Calculated properties

Crystal & Space group & Case & Theory & Remark & Result \\
\hline
monoclinic indium gallium zinc oxide & P2/m & (F$_\text{O}$ + F$_\text{i}$) complex, Ga and Zn ordered in rows, charge +2, spin 1, on the O site with 2 Ga and 2 Zn at a mean 1.99 Å, about C1 symmetry, nucleus: Ga with 5 O at 1.87 to 2.07 Å, 1.94 Å from the atom with the most spin & DFT-HSE06 & the defect's images may have set the spin's place & e²qQ/h for ⁶⁹Ga 19.7 MHz; electric field gradient asymmetry parameter 0.63; site spin magnetisation (Voronoi-cell integration) -0.009 electrons; site-projected net spin of s character (PAW sphere) -0.004 electrons; site-projected net spin of p character (PAW sphere) -0.008 electrons \\
wurtzite gallium mononitride & - & N$_\text{Ga}$, charge +3, spin 1/2, about Cs symmetry, nucleus: Ga with 4 N at 1.94 to 1.96 Å, 3.49 Å from the atom with the most spin & DD-PBE0 on HSE06 geometries & - & e²qQ/h for ⁶⁹Ga 4.13 MHz; site spin magnetisation (Voronoi-cell integration) -0.002 electrons \\
monoclinic gallium sesquioxide & - & (C$_\text{O}$ + C$_\text{O}$) complex, charge -1, spin 1/2, on the O site with 3 Ga at a mean 1.87 Å and the O site with 3 Ga at a mean 1.87 Å, about C2h symmetry, nucleus: Ga with 3 O at 1.85 to 1.87 Å and 1 C at 1.99 Å, 1.99 Å from the atom with the most spin, mean of 4 alike & DFT-HSE06 & - & e²qQ/h for ⁶⁹Ga -21.9 MHz; electric field gradient asymmetry parameter 0.56; site spin magnetisation (Voronoi-cell integration) 0.067 electrons; site-projected net spin of s character (PAW sphere) 0.029 electrons; site-projected net spin of p character (PAW sphere) 0.042 electrons; d-orbital spin population in the atom's PAW sphere 0.008 electrons \\